Computed values

According to DFT (PBEsol), antifluorite Rb2O in Fm-3m has a ρ of 4.152 g/cm3, an average nearest-neighbour interatomic distance of 2.896 Å, a unit cell dimension a of 6.687 Å and an average of the 4 shortest interatomic distances from the Rb site of 2.896 Å. In the lab, it shows a density of 4 g/cm³ (cubic, 298 K) and a = 6.742 Å (cubic). At the DFT (PBEsol) level, Be2AlRh3 in P-3m1 shows a ρ of 8.582 g/cm3, an average nearest-neighbour interatomic distance of 2.420 Å, a unit cell dimension a of 4.004 Å, a c-axis lattice parameter of 4.928 Å, an average distance between Be and its 8 nearest neighbours of 2.449 Å and an average distance between Al and its 8 nearest neighbours of 2.471 Å. At the DFT (PBEsol) level, ZnTe ((001) biaxial strain, ε = +1.5%) shows a ρ of 5.677 g/cm3, an average nearest-neighbour interatomic distance of 2.637 Å, a shortest Te nearest-neighbour distance of 2.637 Å, a longest Te–neighbour distance in the first coordination sphere of 2.637 Å and an ε_zz (z normal to the (001) plane) of -1.734 %. As measured, unstrained ZnTe (cubic, F-43m) has a density of 5.636 g/cm³ (single crystal, 298 K). According to DFT (PBEsol), Ge2C in I41/amd, No. 141 has a ρ of 5.756 g/cm3, an average nearest-neighbour interatomic distance of 2.044 Å, a unit cell dimension a of 3.466 Å, a c-axis lattice parameter of 15.10 Å and an average of the 4 shortest interatomic distances from the C site of 2.044 Å. According to DFT (PBEsol), PbCl2 in Fm-3m, No. 225 has a ρ of 5.568 g/cm3, an average nearest-neighbour interatomic distance of 2.998 Å, a unit cell dimension a of 6.922 Å and an average of the 4 shortest interatomic distances from the Cl site of 2.998 Å. Experiment gives PbCl2 (Pnma) a density of 5.872 g/cm³ (323 K). At the DFT (PBEsol) level, LiCu in P4/mmm shows a ρ of 4.745 g/cm3, an average nearest-neighbour interatomic distance of 2.512 Å, an average distance between Li and its 12 nearest neighbours of 2.598 Å and an average distance between Cu and its 12 nearest neighbours of 2.598 Å. According to DFT (r2SCAN), TiVSiGe in Cmm2, No. 35 has a ρ of 5.783 g/cm3, an average nearest-neighbour interatomic distance of 2.508 Å, a unit cell dimension a of 3.511 Å, a cell parameter along the b axis of 4.394 Å, a c-axis lattice parameter of 7.426 Å and an average of the 12 shortest interatomic distances from the V site of 2.720 Å. According to rev-vdW-DF2, BN in P-6m2, No. 187 (initialized in the P-6m2 phase) has a ρ of 2.313 g/cm3, an average nearest-neighbour interatomic distance of 1.450 Å, a unit cell dimension a of 2.512 Å, a c-axis lattice parameter of 6.519 Å and a min. NN distance for B of 1.450 Å. In experiments on BN (P-6m2), a = 2.504, c = 6.661 Å (α, hexagonal). In experiments on BN (zincblende, F-43m), the density is 3.45 g/cm³ (experimental, not X-ray). According to DFT (r2SCAN), ZrRuPtSi2 in I-4m2, No. 119 has a ρ of 9.458 g/cm3, an average nearest-neighbour interatomic distance of 2.481 Å, a unit cell dimension a of 3.960 Å, a c-axis lattice parameter of 9.931 Å and an average of the 4 shortest interatomic distances from the Pt site of 2.386 Å. At the DFT (r2SCAN) level, 2H-ZnSe shows a ρ of 5.269 g/cm3, an average nearest-neighbour interatomic distance of 2.452 Å, a unit cell dimension a of 3.998 Å, a c-axis lattice parameter of 6.571 Å and a min. NN distance for Zn of 2.452 Å. In experiments on it, the density is 5.26 g/cm³ (wurtzite, 300 K) and a = 3.996 Å (wurtzite, 298 K). At the DFT (PBEsol) level, TaWN2 in P-6m2, No. 187 shows a ρ of 15.78 g/cm3, an average nearest-neighbour interatomic distance of 2.191 Å, a unit cell dimension a of 2.886 Å, a c-axis lattice parameter of 5.729 Å and an average of the 6 shortest interatomic distances from the W site of 2.185 Å. At the DFT (PBEsol) level, CdTe ((001) biaxial strain, ε = -1.5%) shows a ρ of 5.949 g/cm3, an average nearest-neighbour interatomic distance of 2.793 Å, a shortest Cd nearest-neighbour distance of 2.793 Å, a longest Cd–neighbour distance in the first coordination sphere of 2.793 Å and an ε_zz (z normal to the (001) plane) of 1.998 %. Experiment gives unstrained CdTe (F-43m) a density of 5.84 g/cm³. According to DFT (PBEsol), ZnCd3Se4 in Cm has a ρ of 5.586 g/cm3, an average nearest-neighbour interatomic distance of 2.541 Å, a unit cell dimension a of 15.64 Å, a cell parameter along the b axis of 4.215 Å, a c-axis lattice parameter of 7.319 Å and an interaxial angle β in the conventional cell of 117.7 °. At the DFT (PBEsol) level, Li3AgCl4 in Pm-3m, No. 221 shows a ρ of 3.116 g/cm3, an average nearest-neighbour interatomic distance of 2.622 Å, a unit cell dimension a of 5.243 Å, an average distance between Ag and its 6 nearest neighbours of 2.622 Å and an average distance between Li and its 6 nearest neighbours of 2.622 Å. According to DFT (PBEsol), AuGa2 in Fm-3m (+1.5% biaxial strain in the (001) plane) has a ρ of 9.815 g/cm3, an average nearest-neighbour interatomic distance of 2.645 Å, a shortest Au nearest-neighbour distance of 2.645 Å, a longest Au–neighbour distance in the first coordination sphere of 2.645 Å and an ε_zz (z normal to the (001) plane) of -1.945 %. According to DFT (PBEsol), PbBr2 in Fm-3m, No. 225 has a ρ of 6.340 g/cm3, an average nearest-neighbour interatomic distance of 3.149 Å, a unit cell dimension a of 7.272 Å and an average of the 4 shortest interatomic distances from the Br site of 3.149 Å. Experiment gives PbBr2 (Pnma) a density of 6.67 g/cm³. At the DFT (r2SCAN) level, cubic KTaO3 ((001) biaxial strain, ε = -1%) shows a ρ of 7.091 g/cm3, an average nearest-neighbour interatomic distance of 2.147 Å, a shortest O nearest-neighbour distance of 1.978 Å, a longest O–neighbour distance in the first coordination sphere of 2.005 Å and an ε_zz (z normal to the (001) plane) of 0.372 %. In the lab, unstrained KTaO3 (cubic perovskite, Pm-3m) shows a density of 7.022 g/cm³ (calculated from crystal structure). According to DFT (PBEsol), B2 CoAl in Pm-3m (+1.6% biaxial strain in the (001) plane) has a ρ of 6.220 g/cm3, an average nearest-neighbour interatomic distance of 2.461 Å, a shortest Al nearest-neighbour distance of 2.461 Å, a longest Al–neighbour distance in the first coordination sphere of 2.461 Å and an ε_zz (z normal to the (001) plane) of -1.202 %. When unstrained CoAl (B2, Pm-3m) is measured, the density is 6.14 g/cm³ (from lattice parameters). According to DFT (r2SCAN), PtSnO2 in R-3m, No. 166 has a ρ of 9.774 g/cm3, an average nearest-neighbour interatomic distance of 2.087 Å, a unit cell dimension a of 3.299 Å, a c-axis lattice parameter of 18.70 Å and an average of the 6 shortest interatomic distances from the Sn site of 2.180 Å. At the DFT (PBEsol) level, SrCa3F8 in Pm-3m shows a ρ of 3.561 g/cm3, an average nearest-neighbour interatomic distance of 2.376 Å, a unit cell dimension a of 5.516 Å, an average distance between Ca and its 8 nearest neighbours of 2.370 Å and an average distance between Sr and its 8 nearest neighbours of 2.446 Å. According to DFT (PBEsol), Mo2AsP in P-6m2 has a ρ of 8.280 g/cm3, an average nearest-neighbour interatomic distance of 2.463 Å, a unit cell dimension a of 3.252 Å, a c-axis lattice parameter of 6.523 Å and an average of the 6 shortest interatomic distances from the Mo site of 2.487 Å. At the DFT (PBEsol) level, TiTaC2 in P4/mmm, No. 123 shows a ρ of 10.03 g/cm3, an average nearest-neighbour interatomic distance of 2.184 Å, a unit cell dimension a of 3.095 Å, a c-axis lattice parameter of 4.369 Å and an average of the 6 shortest interatomic distances from the Ta site of 2.187 Å. According to DFT (PBEsol), zinc-blende AlP in F-43m (+1% biaxial strain in the (001) plane) has a ρ of 2.322 g/cm3, an average nearest-neighbour interatomic distance of 2.379 Å, a shortest P nearest-neighbour distance of 2.379 Å, a longest P–neighbour distance in the first coordination sphere of 2.379 Å and an ε_zz (z normal to the (001) plane) of -1.052 %. In the lab, unstrained AlP (cubic, F-43m) shows a density of 2.4 g/cm³ (300 K). According to DFT (PBEsol), Al ((001) biaxial strain, ε = -0.75%) (remark: doubtful: the k-mesh, or the interpolation on it, may be too coarse) has a ρ of 2.805 g/cm3, an average nearest-neighbour interatomic distance of 2.818 Å, a shortest Al nearest-neighbour distance of 2.818 Å, a longest Al–neighbour distance in the first coordination sphere of 2.832 Å and an ε_zz (z normal to the (001) plane) of 0.239 %. Measurements on unstrained Al (fcc, Fm-3m) find a density of 2.7 g/cm³. At the DFT (PBEsol) level, NiAg in I41/amd, No. 141 shows a ρ of 10.27 g/cm3, an average nearest-neighbour interatomic distance of 2.661 Å, a unit cell dimension a of 3.764 Å, a c-axis lattice parameter of 7.606 Å and an average of the 12 shortest interatomic distances from the Ag site of 2.671 Å. According to DFT (PBEsol), Nb2HfC in P63/mmc, No. 194 has a ρ of 9.909 g/cm3, an average nearest-neighbour interatomic distance of 2.411 Å, a unit cell dimension a of 3.107 Å, a c-axis lattice parameter of 15.09 Å and an average of the 12 shortest interatomic distances from the Hf site of 3.106 Å. At the DFT (PBEsol) level, RhIrAl2 in P4/mmm, No. 123 shows a ρ of 10.95 g/cm3, an average nearest-neighbour interatomic distance of 2.576 Å, a unit cell dimension a of 2.979 Å, a c-axis lattice parameter of 5.965 Å and an average of the 8 shortest interatomic distances from the Ir site of 2.592 Å. At the DFT (PBEsol) level, HfSe2 in P21/c, No. 14 shows a ρ of 8.360 g/cm3, an average nearest-neighbour interatomic distance of 2.642 Å, a unit cell dimension a of 6.234 Å, a cell parameter along the b axis of 6.641 Å, a c-axis lattice parameter of 6.520 Å and an interaxial angle β in the conventional cell of 97.99 °. Measurements on HfSe2 (P-3m1) find a density of 7.46 g/cm³. At the DFT (PBEsol) level, W2Ag in I4/mmm, No. 139 shows a ρ of 16.56 g/cm3, an average nearest-neighbour interatomic distance of 2.665 Å, a unit cell dimension a of 2.665 Å, a c-axis lattice parameter of 13.43 Å and an average of the 12 shortest interatomic distances from the W site of 2.840 Å. According to DFT (PBEsol), Mg2HgSeTe2 in I-4m2, No. 119 has a ρ of 5.179 g/cm3, an average nearest-neighbour interatomic distance of 2.697 Å, a unit cell dimension a of 4.500 Å, a c-axis lattice parameter of 18.47 Å and an average of the 4 shortest interatomic distances from the Mg site of 2.691 Å. At the DFT (PBEsol) level, Al2PSb in P3m1 shows a ρ of 3.490 g/cm3, an average nearest-neighbour interatomic distance of 2.452 Å, a unit cell dimension a of 4.095 Å, a c-axis lattice parameter of 6.774 Å and an average of the 4 shortest interatomic distances from the Al site of 2.524 Å. At the DFT (PBEsol) level, LaAlSi in P-6m2, No. 187 shows a ρ of 4.823 g/cm3, an average nearest-neighbour interatomic distance of 2.716 Å, a unit cell dimension a of 4.236 Å, a c-axis lattice parameter of 4.297 Å and an average of the 12 shortest interatomic distances from the La site of 3.255 Å.